## bare tetragonal SrTiO3(001), SrO-ended, ordered monolayer of the alcohol C8H18O (R-OH → RO* + H*, R = octyl, H* on a surface anion), molecules packed at 4.95 per nm², 3 to a cell
BEEF-vdW on rev-vdW-DF2 geometries results
remark: not checked against measurements
average reaction energy per adsorbate (uncoated surface and gas as reference, negative = favourable): -1.50 eV

## clean Ir(111), ordered monolayer of the phosphonic acid C11H23O3P (R-PO(OH)2 → RPO3H* + ½ H2, R = undec-10-enyl), molecules packed at 4.49 per nm², 2 to a cell
BEEF-vdW on rev-vdW-DF2 geometries results
remark: not checked against measurements; a thicker slab probably binds a little more strongly
average reaction energy per adsorbate (uncoated surface and gas as reference, negative = favourable): -1.26 eV

## bare RuAl(110), ordered monolayer of the sulfonic acid C10H5F17O3S (R-SO3H → RSO3* + ½ H2, R = 1H,1H,2H,2H-perfluorodecyl), 2.66 molecules per nm², 1 per cell
rev-vdW-DF2 results
remark: not checked against measurements; r2SCAN+rVV10's magnetism here may be an artefact
average reaction energy per adsorbate (uncoated surface and gas as reference, negative = favourable): -2.31 eV
area-normalised energy of reaction between the uncoated substrate and the vapour (negative when exothermic): -6.1 eV/nm²
work function of the unfunctionalized surface: 4.94 eV

## bare rutile TiO2(110), ordered monolayer of the carboxylic acid C9H18O2 (R-COOH → RCOO* + H*, R = octyl, H* on a surface anion), 2.61 molecules per nm², 1 per cell
optB88-vdW on rev-vdW-DF2 geometries results
remark: not checked against measurements; sensitive to the slab's thickness
average reaction energy per adsorbate (uncoated surface and gas as reference, negative = favourable): -2.57 eV